{"compound": "CsPdO6I", "space_group": "P312", "method": "SevenNet-l3i5 (machine-learned potential)", "remark": "without LO-TO splitting", "highest zone-center phonon frequency [cm-1]": 619}
{"compound": "IGZO", "space_group": "R3m", "method": "MS2", "hole mass (harmonic mean over directions) [m_e]": 1.061}
{"compound": "MnFe3PtNi", "space_group": "Pm", "method": "PBEsol", "calculated band gap [eV]": 0.00}
{"compound": "Cu5NiAl6", "space_group": "Cmmm", "method": "PET-OMat-S (machine-learned potential)", "remark": "without LO-TO splitting", "highest zone-center phonon frequency [cm-1]": 332}